Simulation summary

BiI6Rh [C2] | r2SCAN+D3(BJ) | computed electronic band gap 1.24 eV